* diamond cubic Si in Fd-3m, interstitial Ru, charge +1, spin 1/2, about D2d symmetry, nucleus: Si with 4 Si at 2.35 to 2.38 Å and 1 Ru at 2.77 Å, 2.77 Å from the atom with the most spin, mean of 2 alike: PBEsol on HSE06 geometries (remark: rough, as it's sensitive to the k-mesh; the isotropic part lacks core polarization) ²⁹Si isotropic hf coupling (A_xx + A_yy + A_zz)/3 -0.81 MHz, axial spin-dipolar term b of the ²⁹Si A-tensor (A∥ = a_iso + 2b) -2.45 MHz
* 4H-SiC in P63mc, O on C's site next to a vacancy of Si, 4H polytype, charge +1, spin 3/2, on the hexagonal site of C and the quasi-cubic site of Si, about Cs symmetry, nucleus: Si with 4 C at 1.83 to 1.89 Å, 1.83 Å from the atom with the most spin, mean of 2 alike: DD-PBE0 on HSE06 geometries (remark: a state with opposed spins is lower; not HSE06's ground state; the isotropic part lacks core polarization) ²⁹Si isotropic hf coupling (A_xx + A_yy + A_zz)/3 10.3 MHz, axial spin-dipolar term b of the ²⁹Si A-tensor (A∥ = a_iso + 2b) 0.17 MHz
* beta-Si3N4 in P63/m, vacancy of Si next to interstitial O, charge +3, spin 1/2, about C1 symmetry, nucleus: Si with 4 N at 1.71 to 1.77 Å, 2.68 Å from the atom with the most spin: r2SCAN on HSE06 geometries (remark: the isotropic part lacks core polarization) ²⁹Si isotropic hf coupling (A_xx + A_yy + A_zz)/3 -37.9 MHz, axial spin-dipolar term b of the ²⁹Si A-tensor (A∥ = a_iso + 2b) -3.88 MHz